Calculated properties

Ti$_3$Pd (#223), Hg substitutional on Pd, 1 in 8 | r2SCAN+SOC | substitutional energy 0.50 eV
Ga$_2$AsSb (#31), Zn substitutional on Ga (site 3 of 4), 1 in 16 | DFT-PBEsol | substitutional energy 0.46 eV
Ir$_4$CoAl$_5$ (#123), Cu substitutional on Co, 1 in 4 | DFT-PBEsol | substitutional energy 0.90 eV
TiSi$_2$ (#153), Ga substitutional on Ti, 1 in 9 | PET-OMAD-S (machine-learned potential) | substitutional energy 3.27 eV
Zr$_3$RuRh$_2$ (#164), Sc substitutional on Zr (next to 5 Rh and 3 Ru), 1 in 18 | SevenNet-0 (machine-learned potential) | substitutional energy -0.59 eV
La$_4$SnSb$_2$ (#122), Ge substitutional on Sn, 1 in 4 | MACE-MPA-0 (machine-learned potential) | substitutional energy -0.06 eV
RhPdGa (#107), Cd substitutional on Pd, 1 in 9 | DFT-PBEsol | substitutional energy 0.46 eV
Ni$_6$In$_2$C (#123), Ge substitutional on C, 1 in 4 | PET-OMat-S (machine-learned potential) | substitutional energy 0.62 eV